First-principles data

According to HSE06, an Ag₂S₅Sr₂Zr(010) slab (C2/m, #12) (7.7 Å thick) has a theoretical minimum direct energy gap of 2.930 eV.
At the TM level, YIrGe (Pnma) (remark: doubtful: it includes the strain energy of another functional's geometry) shows a heat of formation of -0.98 eV/atom.
At the LDA level, a GaMnNi₂(100) slab (I4/mmm, #139) (3.7 Å thick) shows an electron work function of 4.60 eV.
At the PBEsol+DMFT level, Ti3Cu2AgS8 (R-3m) shows a largest long-lived d-shell local moment in the paramagnetic state of 0.056 μ_B, a largest equal-time local magnetic moment of any d shell of 1.472 μ_B and a m*/m_band of 1.058.
According to WC, a MgPt₂Si₂(010) slab (C2/m, #12) (13.7 Å thick) has an electron work function of 4.50 eV.
According to HSE06, RuSn (Cmmm) has a magnetic moment of 0.37 μB per atom.
At the r²SCAN level, Mo2Rh3Co3 (P-6m2) shows an electronic DOS in a window of about ±0.4 eV centered on the Fermi energy of 0.678 states/eV per atom, a spin polarisation of the electronic states near the Fermi level of -2.05 % and a highest spin moment of any atom of 1.453 μ_B.
At the PET-OMat-S (machine-learned potential) level, W substituting for Nb in 2H-NbS2 (P63/mmc) (1 in 8) (remark: doubtful: it includes the strain energy of another functional's geometry) shows a ΔE_sub of 0.69 eV.
At the r²SCAN level, a neutral Ru-on-Nb antisite (14-fold site) in Nb3MoRu2 (P4/mmm) (24-atom cell, from the pure elements) shows a defect formation energy of 1.11 eV.
At the PBEsol level, a RuSeTe(001) slab (P2₁3, #198) (6.2 Å thick) shows an IP of 4.81 eV.
According to r²SCAN, a CuHfTi(101) slab (P4/mmm, #123) (11.7 Å thick) has an electron work function of 3.28 eV.
At the r²SCAN level, a thin film exposing the (100) face of AgBr₂Cs (roughly 10 Å in thickness, outermost Ag sites occupied by Au) shows an electron affinity χ of 3.00 eV.
According to r²SCAN, a Cr₄V₅(110) slab (I4/mmm, #139) (6.1 Å thick) has a surface energy γ of 3.10 J/m².
At the SOGGA level, Hf substituting for V (site 1 of 2) in ZrV2SnSe8 (P2/m) (1 in 4) shows an electronic DOS in a window of about ±0.4 eV centered on the Fermi energy of 0.501 states/eV per atom, a spin polarisation of the electronic states near the Fermi level of 52.95 %, a total spin moment per cell of 2.783 μ_B and a highest spin moment of any atom of 1.336 μ_B.
At the MS-PBEl level, FePt₆ (Immm, #71) shows a magnetic moment of 0.58 μB per atom.
According to HISS, a neutral vacant Hf site (Va_Hf) in Al₅CuHf (P4/mmm, #123) (28-site supercell) has an electronic DOS in a window of about ±0.4 eV centered on the Fermi energy of 0.296 states/eV per atom.